When the Dy-Sc-Cu-Ag compound DyScCuAg₃ (#99) is calculated with PBEsol, at 300 K with vibrations, the finite-temperature volume V at 300 K (DFT-PBEsol, vibrations included) is 18.56 Å³/atom.

When cubic gallium phosphide is calculated with HSE, the static dielectric constant κ is 11.0. In experiments on it, the static permittivity is 11.02 (from Coulomb fit to distant pair lines, low temperature, donor-acceptor pair luminescence).